According to r2SCAN-D4//ωB97X-D3(BJ), the gas-phase dissociative ionization e⁻ + SiMe2(OEt)2 → SiMe(OEt)2 + CH3⁺ + 2 e⁻ (remark: not checked against measurements) has a reaction threshold energy from thermochemistry at 0 K of 13.88 eV.
According to RPBE on PBEsol geometries, the Ag vacancy at the 1/2⟨110⟩ edge dislocation in Ag in Fm-3m (Burgers vector 1/2⟨110⟩, line along ⟨112⟩, glide plane (111), one defect per 9.9 Å of line) (remark: the same calculation in r2SCAN missed its lab check) has a binding energy to the dislocation (positive = attractive) of 0.17 eV.
According to r2SCAN+rVV10, Mg (single atom) / free-standing pristine 1L GaS (transition state for permeation through the layer) has a deformation energy of the sheet of 2.86 eV.
According to r2SCAN ΔSCF, a Ga atom (neighbours O at 1.86, 1.86 and 1.87 Å; H at 1.59 Å; nearest metal In at 3.06 Å; 1.59 Å from the defect) at an O vacancy holding one H (charge -1; as H on metal; the missing O was bonded to 1 In, 1 Ga and 1 Zn; nearest metals Ga at 1.6 Å, In at 2.2 Å, Zn at 2.9 Å, In at 3.3 Å and In at 3.5 Å) in amorphous indium gallium zinc oxide with an atomic ratio of In:Ga:Zn = 5:1:6 (remark: not checked against measurements; a learned potential made the glass; it may ionize in a larger cell; metals trap two of the electrons, and in HSE06 such forms are almost never as stable as charge +1; without the cell's charged background, about 0.2 eV higher per unit of positive charge) has a Ga 2p core-level binding energy shift relative to the Ga average in the defect-free film of 0.07 eV.
According to r²SCAN, 3C-SiC (F-43m) containing 1.8×10²¹ cm⁻³ of substitutional N_Si (3.7% of the Si sublattice) (periodic array of neutral dopants, at the undoped r2SCAN lattice, a competing form, site symmetry -43m) (remark: not checked against measurements) has an energy referenced to the most stable defect geometry with local symmetry 3m of 0.30 eV, an average distance from N to its nearest neighbors of 1.785 Å and a N displacement from the substitutional site of 0.00 Å.
At the RPBE//r2SCAN+rVV10 level, the reaction Cl* + H* → HCl(g) (recombinative desorption) at neighbouring atoms of two dimers in one row (Si-Cl and Si-H) on otherwise clean Si(001)-2×1, calculated in a cell of four dimers (surface supercell of 1.18 nm²) (remark: r2SCAN+rVV10 missed its lab check on barriers; no saddle was found) shows an activation barrier of 2.04 eV.
According to transition-state theory on r2SCAN+rVV10, the etch step (*O)3Si(CH3) + H(g) → (*O)3Si(CH2•) + H2(g) (H• taking H) on low-cristobalite SiO2(101) carrying 4.9 single silanol (≡Si–OH) sites per nm² (in-plane cell area of 1.63 nm²) (remark: this method missed its lab check on barriers; semilocal DFT tends to lower or remove radicals' barriers) has a log10 of the rate of passage through the TS in s⁻¹ per free site from the gas-phase reactant at 1 Torr and 25 °C of 3.1, a log10 of the rate of passage through the TS in s⁻¹ per free site from the gas-phase reactant at 1 Torr and 250 °C of 4.0 and a log10 of the rate of passage through the TS in s⁻¹ per free site from the gas-phase reactant at 1 Torr and 600 °C of 4.6.
At the ωB97M-V//ωB97X-D3(BJ) level, gaseous NiCl2(NMe3) (name: dichloro(trimethylamine)nickel) (remark: the singlet is spin-contaminated, so the true gap is probably about twice this) shows an Eel(S = 0) − Eel(S = 1) of 0.49 eV.
At the r2SCAN on r2SCAN+rVV10 geometries level, a C atom (bonded to H and 2 C; one of 2 alike) of gaseous bis(acetylacetonato)tin (Sn(acac)2) (free gas-phase molecule) shows a Bader effective charge of carbon in the ground state of 0.02 e and a final-state Bader charge of C, including the core-hole charge of -1.25 e.
At the r2SCAN+rVV10 level, GaN, layered hexagonal, buckling suppressed by constraint, cation-site dopants Zn (25%) and Ti (25%) (stress-free, Ga24Zn12Ti12N48 SQS supercell, one configuration) shows a V per cation of 22.38 Å³ and a lattice parameter ratio c/a of 1.349.
At the PBEsol on HSE06 geometries level, Mg_In in bixbyite In2O3 in Ia-3 (charge +1, spin 1, on the In site with 6 O at a mean 2.19 Å, about C1 symmetry, nucleus: Mg with 6 O at 2.06 to 2.20 Å, part of the defect, 2.2 Å from the atom with the most spin) (remark: a lower, rearranged state exists; the isotropic part lacks core polarization) shows an isotropic hyperfine constant a(²⁵Mg) of 2.38 MHz and a magnesium-25 anisotropic HFCC b defined by A∥ = a_iso + 2b of 0.05 MHz.
At the CCSD(T)//ωB97X-D3(BJ) level, the gas-phase dissociative ionization e⁻ + SnEtCl → SnCl + C2H5⁺ + 2 e⁻ (remark: not checked against measurements) shows a reaction threshold energy from thermochemistry at 0 K of 10.29 eV.
At the transition-state theory on optB88-vdW//r2SCAN+rVV10 level, the reaction Hf(NMe2)4 → Hf(NMe2)3* + NMe2* (Hf(NMe2)4 = tetrakis(dimethylamido)hafnium) at a full inhibitor layer of aniline (bound by aniline → C6H6N* + H*; 4.5 per nm²), less one molecule per cell, on bare C54-TiSi2(001) (1.57 nm² cell, gas at 10 Pa) (remark: not checked against measurements; other bonds change too; the product can fall back, so it assumes a further step that takes 1 s; the slab has a lower form; with estimated vibrations) shows a log10(net TOF / s⁻¹) at 150 °C, without competing reactions of -16.5, a log10(net TOF / s⁻¹) at 250 °C, without competing reactions of -16.9 and a log10(net TOF / s⁻¹) at 350 °C, without competing reactions of -17.2.
At the HSE06 on r2SCAN+rVV10 geometries level, brookite TiO2:Hf (1 Hf_Ti in 8 f.u.) (cell and ions fully relaxed at 0 GPa, P1) (remark: not checked against measurements; the brookite cell's phonons weren't tested) shows a computed band gap of 4.01 eV.
At the transition-state theory on optB88-vdW//r2SCAN+rVV10 (no better than guessing on published processes) level, the initial uptake of Co(CO)3(NO) with no inhibitor on pristine Cu(111) against a methylated amorphous SiO2 model of SiOCH bearing 2.8 Si-CH3 and 1.4 OH groups per nm² (partial pressure of the precursor: 10 Pa) (remark: r2SCAN+rVV10 missed its lab check on sticking probabilities; first steps on ideal surfaces, not a film's selectivity; one patch of a glass that a learned potential made; the limits are for a further step that takes 1 s or no time; the slab may have a lower form; this approach missed its lab check on selectivity) shows a lower bound on log10 of the ratio of uptake rates, Cu(111) to SiOCH, at 150 °C of 10.3, a lower bound on log10 of the ratio of uptake rates, Cu(111) to SiOCH, at 250 °C of 5.8, a lower bound on log10 of the ratio of uptake rates, Cu(111) to SiOCH, at 350 °C of 3.4, an orders of magnitude by which uptake on Cu(111) is faster than on SiOCH at 150 °C, upper limit of 13.8, an orders of magnitude by which uptake on Cu(111) is faster than on SiOCH at 250 °C, upper limit of 11.3 and an orders of magnitude by which uptake on Cu(111) is faster than on SiOCH at 350 °C, upper limit of 9.4.
According to r2SCAN+rVV10, a vacuum-separated ZrO2 (110) slab containing 2 cation planes and constructed from the tetragonal structure (space group P42/nmc) (2 O removed from each face of the 26 Å² slab cell with 2 F added for each one, indexed using cell edges of 3.6, 3.6 and 5.2 Å) (remark: not checked against measurements) has an energy of the parent bulk crystal relative to the bulk monoclinic (P21/c) phase of 60.9 meV per cation.